Compound, Symmetry, System, Functional, Remark, Result
TiSi2, "Fddd, #70", "bound Br–vacancy pair, with the vacancy on the Ti site,, Br next to 4 Ti and 10 Si, one Si atom moved from its own site to a site of Ti", r2SCAN, "rough, from a coarse k-mesh", defect relaxation volume 10.5 Å3
diamond cubic Si, "Fd-3m, #227", "(Sb_Si–F_i) defect complex, in its lowest form at each charge", HSE06, -, "defect relaxation volume for q = 0 18.8 Å3; rate of change of formation energy with (001) in-plane biaxial tensile strain at charge 0 -145 meV/%; minimum ∂E_form/∂ε over orientations, uniaxial tension along [110] with lateral relaxation, charge state 0 -69 meV/%; maximum ∂E_form/∂ε over orientations, uniaxial tension along [110] with lateral relaxation, charge state 0 -66 meV/%"
baddeleyite (ZrO2), -, "(F_O–Va_O) defect complex, in the lowest form on its migration path", r2SCAN, the pair may not be bound; a rival form or path lies close; not checked against measurements, "relaxation volume of the defect with charge +3, electron chemical potential at the VBM -1.2 Å3; V_rel (q = +3, EF = CBM) -0.8 Å3"
4H-SiC, -, "(P_Si–F_i) defect complex, in its lowest form at each charge", DD-r2SCAN, not checked against measurements, "defect relaxation volume for q = 0 6.1 Å3; rate of change of formation energy with (001) in-plane biaxial tensile strain at charge 0 -149 meV/%; minimum ∂E_form/∂ε over orientations, uniaxial tension along [100] with lateral relaxation, charge state 0 -65 meV/%; maximum ∂E_form/∂ε over orientations, uniaxial tension along [100] with lateral relaxation, charge state 0 -49 meV/%"